Task: estimate the rev-vdW-DF2 result for monoclinic ZrHfMg2N4 in P2/m (biaxially strained by +1% in the (001) plane).
Answer: calculated E_gap 1.26 eV